First-principles data

formula  system  functional  remark  log10 of the uptake rate ratio of Cu(111) to SiOCH at 150 °C
clean Cu(111) vs. methylated amorphous SiO2 as a proxy for SiOCH, with Si-CH3 and OH densities of 2.8 and 1.4 nm⁻²  initial uptake of RuO4 after the inhibitor butanoic acid (100 Pa; a full layer wherever it stays), precursor partial pressure 10 Pa  transition-state theory on rev-vdW-DF2//r2SCAN+rVV10 (no better than guessing on published processes)  this method missed its lab check on sticking probabilities; first steps on ideal surfaces, not a film's selectivity; one patch of a glass that a learned potential made; the slab may have a lower form; this approach missed its lab check on selectivity; uptake on Cu(111) is rough; uptake on SiOCH may be too low  -1.1